## C2 Hf2 Zr1 [R-3m, #166]
DFT-r2SCAN results
first moment of the normalized hafnium partial phonon density of states: 138 cm⁻¹
first moment of the normalized zirconium partial phonon density of states: 219 cm⁻¹
first moment of the normalized carbon partial phonon density of states: 550 cm⁻¹